{"formula": "Bi2SiO5", "sg": "Cmc21", "xc": "evGW@r²SCAN", "theoretical band gap [eV]": 4.33}
{"formula": "AgGaS2", "sg": "Pmn2_1", "xc": "vdW-DF3-opt1", "density of states within about 0.2 eV of the Fermi level [states/eV per atom]": 0.041}
{"formula": "AgSnCrSe3", "sg": "Cmcm", "case": "(110) face, 10.8 Å film", "xc": "r2SCAN", "density of states within about 0.2 eV of the Fermi level [states/eV per atom]": 0.161, "spin polarisation near the Fermi level [%]": 99.33, "largest spin moment on one atom [μB]": 3.121}
{"formula": "InAlP2", "sg": "P-4m2", "case": "substitutional Pb on the In site (PbIn), 12.5% Pb", "xc": "PBEsol", "remark": "doubtful: the moment doesn't fit the electron count, so bands are partly filled on this k-mesh", "net spin moment of the cell [μB]": 0.874, "largest spin moment on one atom [μB]": 0.101}
{"formula": "Ti2AgAl5", "sg": "P4/mmm", "case": "substitutional Ge on the Al site (GeAl) (next to 8 Al and 4 Ti), 1 in 20", "xc": "LDA", "density of states within about 0.4 eV of the Fermi level [states/eV per atom]": 0.457}
{"formula": "La2Rh4NiAs3", "sg": "C222", "xc": "AM05", "density of states within about 0.4 eV of the Fermi level [states/eV per atom]": 0.830, "spin polarisation near the Fermi level [%]": -7.48, "largest spin moment on one atom [μB]": 0.325}
{"formula": "Ca2PdRh3Ge2P2", "sg": "C2", "xc": "BEEF-vdW", "volume [Å³ per atom]": 17.5}
{"formula": "K2NaGaAs2", "case": "thin (010)-oriented layer, about 7 Å thick, with Cs for the outermost K", "xc": "r2SCAN", "ionization potential [eV]": 1.46}
{"formula": "PtAgCu5Al", "sg": "R3m", "case": "(11-20) surface, 10.4 Å film", "xc": "MS-B86bl", "density of states within about 0.2 eV of the Fermi level [states/eV per atom]": 0.348}
{"formula": "BeZnS2", "sg": "Cm", "case": "(010) face, 5.4 Å film", "xc": "HISS", "theoretical band gap [eV]": 3.94}
{"formula": "Hf3TiS8", "sg": "R-3m", "xc": "HSE06+D3", "theoretical smallest direct gap [eV]": 1.405}
{"formula": "Hf3Ti3Ge2Si", "sg": "P-62m", "case": "(10-10) surface, 18.1 Å film", "xc": "optB86b-vdW", "remark": "doubtful: it includes the strain energy of another functional's geometry", "surface energy [J/m²]": 2.45}
{"formula": "NbWSSe3", "sg": "Pmn21", "case": "sheet, 4 layers", "xc": "r²SCAN+D3(BJ)", "density of states within about 0.2 eV of the Fermi level [states/eV per atom]": 0.409}
{"formula": "ZrNi2Si2", "sg": "I4/mmm", "case": "substitutional Sn on the Ni site (SnNi), 1 in 10", "xc": "PBEsol", "substitution energy [eV]": 3.01}
{"formula": "Y3CoAl3Sn2", "sg": "P31m", "case": "neutral Al vacancy defect (VAl), 27-atom cell, from the pure elements", "xc": "PET-OMat-S (machine-learned potential)", "formation energy [eV]": 1.90}
{"formula": "eta-carbide-type Ti3Cu3O", "case": "substitutional In on the Cu site (InCu) (12-fold site), 1 in 12", "xc": "r2SCAN", "remark": "doubtful: the average over energy may be far from the value at the Fermi level itself, and can even change the other way", "density of states within about 0.4 eV of the Fermi level [states/eV per atom]": 0.842}
{"formula": "NbSeI3", "sg": "C2/c", "case": "substitutional Cl on the Se site (ClSe), 1 in 8", "xc": "LDA", "net spin moment of the cell [μB]": 0.991, "largest spin moment on one atom [μB]": 0.370}
{"formula": "Pd5O8", "sg": "F-43m", "xc": "MACE-MPA-0 (machine-learned potential)", "shear modulus (Hill average) [GPa]": 18.83, "Young's modulus (Hill average) [GPa]": 53.42, "elastic constant C11 [GPa]": 120.9, "elastic constant C12 [GPa]": 102.9, "elastic constant C44 [GPa]": 30.81, "highest zone-centre vibration of the computed cell [cm⁻¹]": 507.4}
{"formula": "In3Ga2As2Sb3", "sg": "R3m", "case": "(11-20) surface, 4.4 Å film", "xc": "SOGGA", "ionization potential [eV]": 4.91}
{"formula": "Pt2NiGa", "sg": "P4/mmm", "case": "substitutional Sn on the Ga site (SnGa), 1 in 8", "xc": "PBEsol", "remark": "doubtful: the cells may be in different spin or electronic states, so their differences needn't come from the stated change", "net spin moment of the cell [μB]": 4.132}
{"formula": "Mg3Pd2Ag3", "sg": "P-62m", "case": "neutral H interstitial (H_i), 24-atom cell, from the pure elements", "xc": "LDA", "remark": "doubtful: it includes the strain energy of another functional's geometry", "formation energy [eV]": -0.21}
{"formula": "RhGaSe3", "case": "substitutional Zn on the Ga site (ZnGa) in a sheet, 1 in 4", "xc": "PBEsol", "remark": "doubtful: the moment doesn't fit the electron count, so bands are partly filled on this k-mesh", "net spin moment of the cell [μB]": 0.559, "largest spin moment on one atom [μB]": 0.064}
{"formula": "LaRuNAs", "sg": "P4/nmm", "case": "neutral La interstitial (La_i), 32-atom cell", "xc": "r²SCAN+D3(BJ)-ATM", "density of states within about 0.4 eV of the Fermi level [states/eV per atom]": 0.277}
{"formula": "Np2Pd2In", "sg": "P4/mbm", "case": "Ga substituting for In, 1 in 6", "xc": "HSE06", "remark": "not the ground state; doubtful: it includes the strain energy of another functional's geometry", "substitution energy [eV]": -0.81}
{"formula": "In6GaSb7", "sg": "P1", "case": "neutral Sb antisite on the In site (SbIn) (site 5 of 6), 28-atom cell, from the pure elements", "xc": "optB88-vdW", "remark": "doubtful: it includes the strain energy of another functional's geometry", "formation energy [eV]": 1.40}
{"formula": "Cs4Rb4Te3Se", "sg": "I4mm", "xc": "HSE06", "remark": "doubtful: it includes the strain energy of another functional's geometry", "energy of mixing from CsRbTe and CsRbSe in the P4/nmm structure [meV/atom]": 4.642}
{"formula": "LaAg3In2", "sg": "P6_3/mmc", "case": "(10-10) face, 12.4 Å film", "xc": "r2SCAN", "surface energy [J/m²]": 0.87}
{"formula": "Fe4RhPt", "sg": "F-43m", "case": "neutral Fe-on-Pt antisite, 24-atom cell", "xc": "SOGGA11", "density of states within about 0.4 eV of the Fermi level [states/eV per atom]": 1.296, "spin polarisation near the Fermi level [%]": 13.14, "net spin moment of the cell [μB]": 41.71, "largest spin moment on one atom [μB]": 2.993}
{"formula": "Cu2ZnSnSe4", "sg": "I-42m", "case": "V substituting for Cu, 1 in 8", "xc": "r2SCAN", "remark": "doubtful: the moment doesn't fit the electron count, so bands are partly filled on this k-mesh", "net spin moment of the cell [μB]": 2.893, "largest spin moment on one atom [μB]": 2.345}
{"formula": "Sc3RhCu2", "sg": "P-3m1", "xc": "PBEsol", "formation energy [eV per atom]": -0.51}
{"formula": "LaY3Sn4", "sg": "Cm", "xc": "MACE-MPA-0 (machine-learned potential)", "volume [Å³ per atom]": 28.9}
{"formula": "Sc4RhPd2Ag", "sg": "R-3m", "case": "(10-10) surface, 6.7 Å film", "xc": "r²SCAN+D3(BJ)", "work function [eV]": 3.36}